DFT results

Calculations on (1-ethyl-1,4-cyclohexadiene)(ethylbenzene)ruthenium adsorbed on amorphous SiO2 with 4.1 OH per nm² (1.45 nm² cell) with r²SCAN+rVV10 (remark: not checked against measurements; one patch of a glass that a learned potential made; the reference surface relaxed to a lower form; the slab has a lower form) yield a molecular adsorption energy (negative if bound) of -1.27 eV.
With harmonic transition-state theory on r²SCAN+rVV10//rev-vdW-DF2, we obtain for surface decomposition of COOH* to CO2* + H* on the Al termination of θ-CuAl2(001) (remark: the same calculation in rev-vdW-DF2 missed its lab check on barriers) a log10 of the forward rate constant in s⁻¹ (200 °C) of 3.7, a log10 of the forward rate constant in s⁻¹ (300 °C) of 5.3, a log10 of the forward rate constant in s⁻¹ (400 °C) of 6.4 and a log10 of the backward rate constant in s⁻¹ (300 °C, per site at unit coverages) of -2.6.
With transition-state theory on r²SCAN+rVV10, we obtain for the reaction HfCl4 → HfCl4* (between the inhibitors) at a full inhibitor layer of butyl(dimethylamino)dimethylsilane (bound by SiMe2(nBu)(NMe2) → SiC8H20N* + ½ H2; 2.0 per nm²), less one molecule per cell, on clean tungsten (110) surface (at a gas pressure of 10 Pa, in a 1.48 nm² simulation cell) (remark: not checked against measurements; from a constrained structure, not a true saddle; the top may be a constrained point on the way into the layer; with estimated vibrations) a log10 of the net rate per site in s⁻¹, ignoring competing reactions (150 °C) of 4.0, a log10 of the net rate per site in s⁻¹, ignoring competing reactions (250 °C) of 3.4 and a log10 of the net rate per site in s⁻¹, ignoring competing reactions (350 °C) of 2.9.
Calculations on the electron-induced dipolar dissociation of gaseous PbF2 into F⁻ and PbF⁺ with r²SCAN-D4//ωB97X-D3(BJ) (remark: not checked against measurements) yield a thermochemical threshold energy at 0 K of 8.80 eV.